Compound, Case, Theory, Remark, net areal density of Mo atoms added per cycle at 400 °C [atoms/nm²]
thermal ALD of Mo on Mo(110) using MoO2Br2 and CH3CH(CH3)OH, "doses: 10 Pa for 2 s then 100 Pa for 10 s, with 5 s purges", a mean-field microkinetic model on r²SCAN+rVV10//rev-vdW-DF2 (worse than guessing on published processes), "this model missed its lab check; saturation is unsure, as dense layers rebuild the surface; no growth of Mo, with solid MoO2 favoured; that may be false, as this functional puts deposition too far uphill", 0.00